{"formula": "Al3As5B2", "sg": "Cm", "case": "Ge_As (next to 2 Al and 2 B), 1 in 25", "xc": "PET-OMat-S+D3(BJ) (machine-learned potential)", "ΔE_sub [eV]": 0.8}
{"formula": "MnTe2 (manganese telluride)", "sg": "Cmcm", "case": "Al_Mn, 1 in 8", "xc": "r2SCAN+rVV10", "remark": "doubtful: it includes the strain energy of another functional's geometry", "ΔE_sub [eV]": 0.7}
{"formula": "Ge3Si6Sn", "sg": "I-4m2", "case": "Ga_Si (next to 2 Ge and 2 Si), 1 in 30", "xc": "GGA-PBEsol", "remark": "doubtful", "ΔE_sub [eV]": 0.1}
{"formula": "Ru3CuAl4", "sg": "Pmmm", "case": "Pb substituting for Al (next to 6 Al and 8 Ru), 1 in 16", "xc": "r2SCAN meta-GGA", "ΔE_sub [eV]": 3.4}
{"formula": "ISY", "case": "Se_S in a sheet, 1 in 12", "xc": "HSE06 hybrid DFT", "remark": "doubtful: it includes the strain energy of another functional's geometry", "ΔE_sub [eV]": 0.4}
{"formula": "ferroelectric LiTaO3", "sg": "R3c", "case": "Cd substituting for Li, 1 in 8", "xc": "r2SCAN meta-GGA", "remark": "doubtful", "ΔE_sub [eV]": 4.2}
{"formula": "BaAu2GaSi", "sg": "Cmme", "case": "Ag substituting for Au (4-fold site), 1 in 12", "xc": "r2SCAN meta-GGA", "ΔE_sub [eV]": 0.5}
{"formula": "alpha-AlC2Ti3", "case": "Ge_C, 1 in 16", "xc": "r2SCAN+SOC", "ΔE_sub [eV]": 4.2}
{"formula": "Li2ScMnSe4 (lithium scandium manganese selenide)", "sg": "P2/m", "case": "S_Se (next to 3 Li, 2 Mn and 1 Sc), 1 in 16", "xc": "SevenNet-0 (machine-learned potential)", "ΔE_sub [eV]": -0.2}
{"formula": "BaLa2S4 (barium lanthanum sulfide)", "sg": "I-42d", "case": "Sb_S, 1 in 16", "xc": "DFT-LDA", "remark": "doubtful: it includes the strain energy of another functional's geometry", "ΔE_sub [eV]": 3.6}
{"formula": "In3NP2", "sg": "Imm2", "case": "Se_P, 1 in 10", "xc": "r2SCAN-L", "remark": "doubtful: it includes the strain energy of another functional's geometry", "ΔE_sub [eV]": -0.3}
{"formula": "WSTe", "sg": "P1", "case": "As substituting for Te (site 1 of 4), 1 in 8", "xc": "r2SCAN meta-GGA", "remark": "doubtful: it includes the strain energy of another functional's geometry", "ΔE_sub [eV]": 0.5}
{"formula": "Ir3ZnGa2 intermetallic", "sg": "P4/mmm", "case": "Cd_Zn, 1 in 4", "xc": "GGA-PBEsol", "ΔE_sub [eV]": 1.2}
{"formula": "PtTe", "sg": "R-3m", "case": "Ta substituting for Pt, 1 in 14", "xc": "r2SCAN meta-GGA", "remark": "doubtful: it includes the strain energy of another functional's geometry", "ΔE_sub [eV]": 0.3}
{"formula": "CaGe2O5", "sg": "P-1", "case": "Mg substituting for Ca, 1 in 4", "xc": "SCAN+rVV10", "remark": "doubtful: it includes the strain energy of another functional's geometry", "ΔE_sub [eV]": 1.6}
{"formula": "Ba2CaAl2As4 (barium calcium aluminum arsenide)", "sg": "P-1", "case": "Hg_Al, 1 in 8", "xc": "MACE-MPA-0+D3(BJ) (machine-learned potential)", "ΔE_sub [eV]": 0.9}